First-principles data

monoclinic RbVO2(SO4)·3H2O (P21, #4) / r²SCAN / electron effective mass m* 5.80 m_0